Calculated properties

formula & case & functional & remark & P-Si bond length of the newly formed bond in the product [angstrom] & H-Si bond length of the newly formed bond in the product [angstrom] \\
\hline
clean 2×1-reconstructed Si(001) surface containing rebonded SB steps & reaction PH3(g) → PH2* + H* (dissociative adsorption) at the two atoms of the upper terrace's last dimer (bare Si and bare Si), 4.73 nm² surface cell & r²SCAN+rVV10 & a bare dimer is flat rather than buckled in some state; a structure isn't fully relaxed; other bonds change too; the steps were kept buckled, though a level form with spins is lower in some methods & 2.27 & 1.49 \\